Computed values

Task: estimate the HSE06 result for YSb3F12 (space group Cm).
Answer: theoretical band gap 6.1 eV

Task: estimate the r2SCAN result for Mn3RhH (space group P63/mmc).
Answer: theoretical band gap 0.0 eV

Task: estimate the HSEsol result for HgAl2S4 (space group I-4).
Answer: theoretical band gap 3.2 eV

Task: estimate the r2SCAN+U+rVV10 result for Mn4AsCl5 (space group P2/m).
Answer: theoretical band gap 2.1 eV

Task: estimate the r2SCAN result for Ca2DyPt7P3 (space group I-4m2) (remark: 4f levels left out).
Answer: theoretical band gap 0.0 eV

Q: What does r2SCAN+U+rVV10 give for KVWCl6 (space group R3)?
A: The theoretical band gap is 3.4 eV.

Task: estimate the HSE06 result for CaMn2P2 (space group P-3m1).
Answer: theoretical band gap 0.8 eV

Task: estimate the r2SCAN result for Nb2V4O13 (space group Cm).
Answer: theoretical band gap 0.0 eV

Q: What does HSE06 give for RaSiI6 (space group C2/c)?
A: The theoretical band gap is 1.4 eV.

Q: What does GW (G0W0@r2SCAN) give for IrSeBr (space group C2/m) (start: r²SCAN)?
A: The theoretical band gap is 1.6 eV.

Q: What does r2SCAN+rVV10 give for TlSbTe2 (space group P-1)?
A: The theoretical band gap is 0.5 eV.

Q: What does r2SCAN give for AlHfO2N (space group C2/m)?
A: The theoretical band gap is 3.5 eV.

Task: estimate the HSE06 result for KCuO (space group I41/amd).
Answer: theoretical band gap 2.5 eV

Q: What does PBE0 give for tetragonal double perovskite Sr2CdWO6 (space group I4/m)?
A: The theoretical band gap is 5.5 eV.

Task: estimate the r2SCAN+D4 result for YBr3 (space group Fddd).
Answer: theoretical band gap 4.2 eV

Task: estimate the r2SCAN result for NiCo2O6 (space group P-31m).
Answer: theoretical band gap 0.5 eV